Computed values

| compound | system | theory | mixing energy relative to isostructural MoSSe and MoTeSe sheets [meV atom⁻¹] |
|---|---|---|---|
| Mo2TeSSe2 | sheet | Stillinger-Weber (force field) | 22.05 |
| Mo4S3Se4Te | free-standing 2D crystal | SevenNet-l3i5 (machine-learned potential) | 11.90 |